Sc<sub>2</sub>IrAuC (P4/mmm) / r²SCAN / Sc 3d electron count per atom (filled states) 1.8 / band center ε_3d − E<sub>F</sub> of occupied Sc states -2.92 eV / Ir 5d electron count per atom (filled states) 7.6 / band center ε_5d − E<sub>F</sub> of occupied Ir states -3.61 eV / Au 5d electron count per atom (filled states) 9.6 / band center ε_5d − E<sub>F</sub> of occupied Au states -4.88 eV
Cu<sub>3</sub>(TeO<sub>3</sub>)<sub>2</sub>Cl<sub>2</sub> (C2/m) / r2SCAN+rVV10 / in-plane conduction-band effective mass 1.3 m_e / electron effective mass m<sub>n</sub>* (density of states) 2.3 m_e / 300 K effective density of conduction-band states N<sub>C</sub> 8.5e+19 cm⁻³ / CB1–CB2 separation within the CBM spin channel 0.05 eV / hole eff. mass 2.5 m_e / intralayer hole effective mass 2.2 m_e
ordered ScSe<sub>0.25</sub>S<sub>0.75</sub> (Cmmm) / r²SCAN / optical reflectivity R at 450 nm 21 % / optical reflectivity R at 550 nm 58 % / optical reflectivity R at 633 nm 67 % / optical reflectivity R at 650 nm 68 %
KHfON (Pca2<sub>1</sub>) / r²SCAN / principal EFG component V<sub>zz</sub> at the N site 1.09 ×10²¹ V/m² / η of the EFG at N 0.03 / magnitude of C<sub>Q</sub>(N) 0.538 MHz / frequency of the uppermost N NQR line 0.408 MHz